Ti₄Ge₂N₇ [R3̄m] by r²SCAN => contrast of the reflectance between polarisations at 555 nm 0 points
Sc₂₀Zr₇N₂₆ [R3m], wavelength: 555, thickness: 200 by r²SCAN => contrast of the reflectance between polarisations at 555 nm 0 points
Ba4PbBi2SnO12 [R3] by r²SCAN => contrast of the reflectance between polarisations at 555 nm 2 points
Sr₂LaY₂Se₄I₂ [P3̄m1] by r2SCAN+rVV10 => contrast of the reflectance between polarisations at 555 nm 7 points
Cu₂In₉N₈ [I4̄m2] by r²SCAN => contrast of the reflectance between polarisations at 555 nm 3 points
Ba₂Sr₂Bi₃SnO₁₂ [R3̄] by r2SCAN+rVV10 => contrast of the reflectance between polarisations at 555 nm 2 points
Cu₂SCl [Pmn2₁] by r²SCAN => contrast of the reflectance between polarisations at 555 nm 2 points
Ba₂Y₃Te₄F₂ [P3̄m1] by r2SCAN+rVV10 => contrast of the reflectance between polarisations at 555 nm 1 points